Calculated properties

- Ni12CoSn3 (P4/mmm, #123): SevenNet-0 (machine-learned potential) arithmetic mean of the Voigt and Reuss shear moduli 53.19 GPa, VRH Young's modulus 145.6 GPa, elastic stiffness coefficient c11 240.8 GPa, elastic stiffness coefficient c12 156.4 GPa, elastic stiffness coefficient c13 161.8 GPa, elastic stiffness coefficient c33 221.6 GPa
- V6NiSi (Pm-3): SevenNet-l3i5 (machine-learned potential) arithmetic mean of the Voigt and Reuss shear moduli 55.80 GPa, VRH Young's modulus 151.9 GPa, elastic stiffness coefficient c11 248.6 GPa, elastic stiffness coefficient c12 149.9 GPa, elastic stiffness coefficient c44 60.55 GPa, Poisson's ratio (Voigt–Reuss–Hill average) 0.361
- ZnWN2 (P63mc): MACE-MPA-0 (machine-learned potential) arithmetic mean of the Voigt and Reuss shear moduli 81.17 GPa, VRH Young's modulus 218.8 GPa, elastic stiffness coefficient c11 403.1 GPa, elastic stiffness coefficient c12 183.7 GPa, elastic stiffness coefficient c13 121.1 GPa, elastic stiffness coefficient c33 496.6 GPa
- GaRh3C (Pm-3m, #221): MACE-MPA-0 (machine-learned potential) arithmetic mean of the Voigt and Reuss shear moduli 72.03 GPa, VRH Young's modulus 193.7 GPa, elastic stiffness coefficient c11 343.9 GPa, elastic stiffness coefficient c12 139.6 GPa, elastic stiffness coefficient c44 56.85 GPa, Poisson's ratio (Voigt–Reuss–Hill average) 0.345
- NbAl6 (C2/m): PET-OMAD-S (machine-learned potential) arithmetic mean of the Voigt and Reuss shear moduli 45.25 GPa, VRH Young's modulus 116.9 GPa, Poisson's ratio (Voigt–Reuss–Hill average) 0.292, longitudinal wave speed cL in a polycrystal 6.463 km s⁻¹, vt (polycrystal) 3.502 km s⁻¹, Debye temperature (elastic) 458.1 K
- H3CdSCl3 (Pm): PET-MAD-S 1.6+D3(BJ) (machine-learned potential) arithmetic mean of the Voigt and Reuss shear moduli 16.08 GPa, VRH Young's modulus 41.96 GPa, Poisson's ratio (Voigt–Reuss–Hill average) 0.305
- GaCdNb4C2 (P-6m2, #187): PET-MAD-S 1.6 (machine-learned potential) arithmetic mean of the Voigt and Reuss shear moduli 89.27 GPa, VRH Young's modulus 227.8 GPa, elastic stiffness coefficient c11 283.7 GPa, elastic stiffness coefficient c12 106.6 GPa, elastic stiffness coefficient c13 117.2 GPa, elastic stiffness coefficient c33 277.1 GPa
- V2CrB6 (P6/mmm): MACE-MPA-0 (machine-learned potential) arithmetic mean of the Voigt and Reuss shear moduli 237.0 GPa, VRH Young's modulus 567.7 GPa, elastic stiffness coefficient c11 691.1 GPa, elastic stiffness coefficient c12 158.9 GPa, elastic stiffness coefficient c13 153.7 GPa, elastic stiffness coefficient c33 524.9 GPa
- CdSnTeSe (P4/mmm, #123): PET-OMat-S (machine-learned potential) arithmetic mean of the Voigt and Reuss shear moduli 22.37 GPa, VRH Young's modulus 57.44 GPa, elastic stiffness coefficient c11 67.18 GPa, elastic stiffness coefficient c12 41.40 GPa, elastic stiffness coefficient c13 18.90 GPa, elastic stiffness coefficient c33 107.1 GPa
- TaSc2C2 (C2/c, #15): PET-MAD-S 1.6 (machine-learned potential) arithmetic mean of the Voigt and Reuss shear moduli 102.3 GPa, VRH Young's modulus 239.4 GPa, Poisson's ratio (Voigt–Reuss–Hill average) 0.170, longitudinal wave speed cL in a polycrystal 6.212 km s⁻¹, vt (polycrystal) 3.916 km s⁻¹, Debye temperature (elastic) 524.0 K
- AlZnNiSc (F-43m, #216): MACE-MPA-0 (machine-learned potential) arithmetic mean of the Voigt and Reuss shear moduli 42.58 GPa, VRH Young's modulus 112.6 GPa, elastic stiffness coefficient c11 143.6 GPa, elastic stiffness coefficient c12 86.51 GPa, elastic stiffness coefficient c44 55.65 GPa, Poisson's ratio (Voigt–Reuss–Hill average) 0.322
- La4Ga3 (R-3): PET-OMAD-S (machine-learned potential) arithmetic mean of the Voigt and Reuss shear moduli 17.69 GPa, VRH Young's modulus 47.78 GPa, elastic stiffness coefficient c11 82.44 GPa, elastic stiffness coefficient c12 45.55 GPa, elastic stiffness coefficient c13 31.24 GPa, elastic stiffness coefficient c33 98.43 GPa
- CdAg7 (Fmmm, #69): PET-OMAD-S (machine-learned potential) arithmetic mean of the Voigt and Reuss shear moduli 37.07 GPa, VRH Young's modulus 99.75 GPa, Poisson's ratio (Voigt–Reuss–Hill average) 0.345, longitudinal wave speed cL in a polycrystal 3.845 km s⁻¹, vt (polycrystal) 1.869 km s⁻¹, Debye temperature (elastic) 243.3 K
- W3Si5C8 (P3m1, #156): PET-OMAD-S (machine-learned potential) arithmetic mean of the Voigt and Reuss shear moduli 97.36 GPa, VRH Young's modulus 255.0 GPa, elastic stiffness coefficient c11 365.5 GPa, elastic stiffness coefficient c12 146.4 GPa, elastic stiffness coefficient c13 131.0 GPa, elastic stiffness coefficient c33 472.5 GPa
- NbAu3S3Se (R3m, #160): PET-OMat-S (machine-learned potential) arithmetic mean of the Voigt and Reuss shear moduli 15.85 GPa, VRH Young's modulus 41.19 GPa, elastic stiffness coefficient c11 53.48 GPa, elastic stiffness coefficient c12 22.18 GPa, elastic stiffness coefficient c13 25.95 GPa, elastic stiffness coefficient c33 52.09 GPa
- PbIn3Ru2 (Pmna, #53): MACE-MPA-0 (machine-learned potential) arithmetic mean of the Voigt and Reuss shear moduli 40.87 GPa, VRH Young's modulus 106.1 GPa, ω_max(Γ) of the simulation cell 182.5 1/cm, ΔE relative to the Fmmm configuration 1.911 meV/atom, Poisson's ratio (Voigt–Reuss–Hill average) 0.297, longitudinal wave speed cL in a polycrystal 3.895 km s⁻¹
- Ni4Pt7 (P-1, #2): PET-OMat-S (machine-learned potential) arithmetic mean of the Voigt and Reuss shear moduli 71.85 GPa, VRH Young's modulus 194.3 GPa, Poisson's ratio (Voigt–Reuss–Hill average) 0.352, longitudinal wave speed cL in a polycrystal 4.277 km s⁻¹, vt (polycrystal) 2.044 km s⁻¹, Debye temperature (elastic) 283.6 K
- Y2AsBi (P4/mmm, #123): MACE-MPA-0 (machine-learned potential) arithmetic mean of the Voigt and Reuss shear moduli 39.89 GPa, VRH Young's modulus 98.50 GPa, elastic stiffness coefficient c11 111.9 GPa, elastic stiffness coefficient c12 51.71 GPa, elastic stiffness coefficient c13 20.67 GPa, elastic stiffness coefficient c33 147.0 GPa
- Co6Pd (C2/m, #12): PET-OMat-S (machine-learned potential) arithmetic mean of the Voigt and Reuss shear moduli 85.34 GPa, VRH Young's modulus 221.1 GPa, Poisson's ratio (Voigt–Reuss–Hill average) 0.296, longitudinal wave speed cL in a polycrystal 5.588 km s⁻¹, vt (polycrystal) 3.010 km s⁻¹, Debye temperature (elastic) 442.1 K
- Ti5Sn (Cmmm): HSE06 arithmetic mean of the Voigt and Reuss shear moduli 68.62 GPa, VRH Young's modulus 173.5 GPa, Poisson's ratio (Voigt–Reuss–Hill average) 0.265, longitudinal wave speed cL in a polycrystal 6.186 km s⁻¹, vt (polycrystal) 3.500 km s⁻¹, Debye temperature (elastic) 444.8 K
- Bi2KCs5 (P-6m2, #187): SevenNet-0 (machine-learned potential) arithmetic mean of the Voigt and Reuss shear moduli 4.68 GPa, VRH Young's modulus 12.24 GPa, elastic stiffness coefficient c11 19.19 GPa, elastic stiffness coefficient c12 9.54 GPa, elastic stiffness coefficient c13 5.69 GPa, elastic stiffness coefficient c33 16.03 GPa
- ZrSiC2 (R3m, #160): SevenNet-0 (machine-learned potential) arithmetic mean of the Voigt and Reuss shear moduli 50.52 GPa, VRH Young's modulus 138.8 GPa, elastic stiffness coefficient c11 285.0 GPa, elastic stiffness coefficient c12 137.4 GPa, elastic stiffness coefficient c13 120.6 GPa, elastic stiffness coefficient c33 320.0 GPa
- Cs2HfF4Br2 (C2/m): PBEsol arithmetic mean of the Voigt and Reuss shear moduli 5.17 GPa, VRH Young's modulus 13.67 GPa, Poisson's ratio (Voigt–Reuss–Hill average) 0.322, vt (polycrystal) 1.064 km s⁻¹, Debye temperature (elastic) 117.6 K
- CrPt3 (I4/mmm): SevenNet-l3i5 (machine-learned potential) arithmetic mean of the Voigt and Reuss shear moduli 84.34 GPa, VRH Young's modulus 225.8 GPa, elastic stiffness coefficient c11 307.5 GPa, elastic stiffness coefficient c12 204.8 GPa, elastic stiffness coefficient c13 190.7 GPa, elastic stiffness coefficient c33 313.0 GPa
- Ni5Co2Ag4 (Cm): MACE-MPA-0 (machine-learned potential) arithmetic mean of the Voigt and Reuss shear moduli 48.77 GPa, VRH Young's modulus 130.1 GPa, Poisson's ratio (Voigt–Reuss–Hill average) 0.333, longitudinal wave speed cL in a polycrystal 4.561 km s⁻¹, vt (polycrystal) 2.280 km s⁻¹, Debye temperature (elastic) 319.3 K
- CdZnSr4 (P4/nmm, #129): PET-MAD-S 1.6 (machine-learned potential) arithmetic mean of the Voigt and Reuss shear moduli 12.59 GPa, VRH Young's modulus 30.26 GPa, elastic stiffness coefficient c11 36.76 GPa, elastic stiffness coefficient c12 5.89 GPa, elastic stiffness coefficient c13 9.85 GPa, elastic stiffness coefficient c33 27.97 GPa
- Gd2Pt5Si2 (P4/mmm): SevenNet-0 (machine-learned potential) arithmetic mean of the Voigt and Reuss shear moduli 37.71 GPa, VRH Young's modulus 105.0 GPa, elastic stiffness coefficient c11 197.9 GPa, elastic stiffness coefficient c12 128.6 GPa, elastic stiffness coefficient c13 146.4 GPa, elastic stiffness coefficient c33 233.6 GPa
- CaTa2O6 (P4/mmm): r2SCAN arithmetic mean of the Voigt and Reuss shear moduli 99.45 GPa, VRH Young's modulus 259.1 GPa, elastic stiffness coefficient c11 458.6 GPa, elastic stiffness coefficient c12 63.33 GPa, elastic stiffness coefficient c13 114.4 GPa
- RhHf2 (I4/mmm, #139): SevenNet-0 (machine-learned potential) arithmetic mean of the Voigt and Reuss shear moduli 21.70 GPa, VRH Young's modulus 62.23 GPa, elastic stiffness coefficient c11 189.6 GPa, elastic stiffness coefficient c12 149.6 GPa, elastic stiffness coefficient c13 134.3 GPa, elastic stiffness coefficient c33 200.7 GPa
- Cd4SSe2Te (R3m, #160): PET-MAD-S 1.6 (machine-learned potential) arithmetic mean of the Voigt and Reuss shear moduli 15.42 GPa, VRH Young's modulus 41.67 GPa, elastic stiffness coefficient c11 71.10 GPa, elastic stiffness coefficient c12 35.84 GPa, elastic stiffness coefficient c13 31.90 GPa, elastic stiffness coefficient c33 77.55 GPa
- Co2FeMnAs2 (Pmc21, #26): MACE-MPA-0 (machine-learned potential) arithmetic mean of the Voigt and Reuss shear moduli 53.73 GPa, VRH Young's modulus 143.0 GPa, Poisson's ratio (Voigt–Reuss–Hill average) 0.331, longitudinal wave speed cL in a polycrystal 5.125 km s⁻¹, vt (polycrystal) 2.577 km s⁻¹, Debye temperature (elastic) 366.4 K
- BaNbO3 (P63/mmc): SevenNet-l3i5 (machine-learned potential) arithmetic mean of the Voigt and Reuss shear moduli 56.47 GPa, VRH Young's modulus 148.9 GPa, elastic stiffness coefficient c11 211.9 GPa, elastic stiffness coefficient c12 95.79 GPa, elastic stiffness coefficient c13 102.9 GPa, elastic stiffness coefficient c33 203.9 GPa